DFT results

CMn₃Ni in P4/mmm, No. 123, on the lattice of Mn3NiN / PBEsol (remark: doubtful) / calculated band-gap energy: 0.00 eV